With rVV10, we obtain for TeOF₂ in P1 (remark: without LO-TO splitting) a highest phonon wavenumber at q = 0 (without LO–TO splitting) of 707 cm-1.
Calculations on InAl₅As₆ in P3̄1m with r2SCAN (remark: without LO-TO splitting) yield a highest phonon wavenumber at q = 0 (without LO–TO splitting) of 360 cm-1.
With HSE06, we obtain for AlZn₂Ti₃ in P4/mmm (remark: without LO-TO splitting) a highest phonon wavenumber at q = 0 (without LO–TO splitting) of 310 cm-1.
Calculations on AlZnAgSc in F4̄3m (+2% biaxial strain in the (001) plane) with HSE06 (remark: without LO-TO splitting) yield a highest phonon wavenumber at q = 0 (without LO–TO splitting) of 248 cm-1.
Calculations on ordered CsLiTe₀.₇₅S₀.₂₅ in I4mm with r2SCAN (remark: without LO-TO splitting) yield a highest phonon wavenumber at q = 0 (without LO–TO splitting) of 333 cm-1.
With HSE06, we obtain for VRbBr₆ in C2/m (remark: without LO-TO splitting) a highest phonon wavenumber at q = 0 (without LO–TO splitting) of 256 cm-1.
With PET-OMAD-S (machine-learned potential), we obtain for InBNP in Pmc2₁ (remark: without LO-TO splitting) a highest phonon wavenumber at q = 0 (without LO–TO splitting) of 886 cm-1.
Calculations on HfAg₂I₆ in R3̄ (on the lattice of Na2HfI6) with PET-OMat-S+D3(BJ) (machine-learned potential) (remark: without LO-TO splitting) yield a highest phonon wavenumber at q = 0 (without LO–TO splitting) of 136 cm-1.